Simulation summary

La₂AgGaO₆ (space group R3̄); r²SCAN; E_f -2.4 eV per atom
Ag₃Sb₄O₁₃ (space group R3m); r²SCAN; E_f -1.0 eV per atom
TlScZrS4 (space group C2/m); r²SCAN+rVV10; E_f -1.7 eV per atom
Rb₂LiAgCl₄ (space group I4̄2d); r²SCAN; E_f -1.8 eV per atom